{"formula": "Rh(acac)(CO)2* → Rh(CO)2* + acac* on Rh(211) with 4.5 Si per nm² preadsorbed", "case": "1.78 nm² cell, acac: acetylacetonate", "xc": "harmonic transition-state theory on rev-vdW-DF2", "remark": "this method missed its lab check on clean surfaces' barriers; the saddle has no imaginary mode on a rigid slab; an earlier saddle may be higher; may be too fast, as any rise to the separated fragments isn't counted", "log10 of the rate constant of the forward reaction in s⁻¹ at 200 °C": 5.9, "log10 of the rate constant of the forward reaction in s⁻¹ at 300 °C": 7.0, "log10 of the rate constant of the forward reaction in s⁻¹ at 400 °C": 7.8, "log10 of the fraction of gas-phase collisions with the surface that lead to reaction at 300 °C": 0.0}
{"formula": "decomposition of surface-bound N2H4 to surface-bound NH2NH and H on Ru(0001) with 5.9 coadsorbed C2H5 per nm²", "case": "1.02 nm² cell", "xc": "harmonic transition-state theory on r2SCAN+rVV10//rev-vdW-DF2", "remark": "the same calculation in rev-vdW-DF2 missed its lab check on clean surfaces' barriers", "log10 of the rate constant of the forward reaction in s⁻¹ at 200 °C": 8.7, "log10 of the rate constant of the forward reaction in s⁻¹ at 300 °C": 9.5, "log10 of the rate constant of the forward reaction in s⁻¹ at 400 °C": 10.1, "log10 of the reverse rate coefficient in s⁻¹ per surface site at 300 °C, for unit coverages of the reacting species": 0.4}
{"formula": "reaction Mo(acac)3* → Mo(CH3C(O)CC(CH3)O)(acac)2* + H* on Mo(110) precovered with 11.4 Si per nm²", "case": "1.75 nm² cell, acac: acetylacetonate", "xc": "harmonic transition-state theory on RPBE//rev-vdW-DF2", "remark": "may be too fast, as any rise to the separated fragments isn't counted; the reactant is unbound in this method, so this means little", "log10 of the rate constant of the forward reaction in s⁻¹ at 200 °C": 6.8, "log10 of the rate constant of the forward reaction in s⁻¹ at 300 °C": 7.9, "log10 of the rate constant of the forward reaction in s⁻¹ at 400 °C": 8.7}
{"formula": "reaction Ir(hfac)(CO)2* → Ir(CO)2* + hfac* on Ir(211) precovered with 2.2 Si per nm²", "case": "1.82 nm² cell, hfac: hexafluoroacetylacetonate", "xc": "harmonic transition-state theory on rev-vdW-DF2", "remark": "this method missed its lab check on clean surfaces' barriers; the barrier may be too high, as the path starts above the reactants' lowest state; the saddle has no imaginary mode on a rigid slab; may be too fast, as any rise to the separated fragments isn't counted", "log10 of the rate constant of the forward reaction in s⁻¹ at 200 °C": 4.8, "log10 of the rate constant of the forward reaction in s⁻¹ at 300 °C": 6.1, "log10 of the rate constant of the forward reaction in s⁻¹ at 400 °C": 6.9, "log10 of the fraction of gas-phase collisions with the surface that lead to reaction at 300 °C": 0.0}